First-principles data

Within LAK on r2SCAN geometries, a Zn atom (bonded to 4 O; 3.91 Å from the defect) at interstitial H (charge -1; as H on metal; nearest metals In at 1.9 Å, In at 2.1 Å, Ga at 3.1 Å, Zn at 3.3 Å and Zn at 3.5 Å) in amorphous InGaZnO4 of low density (5.24 g/cm³) (remark: such values missed their lab check; a learned potential made the glass; usually not the lowest form at this charge) is found to have a ⁶⁷Zn quadrupolar coupling constant C_Q of 23.2 MHz.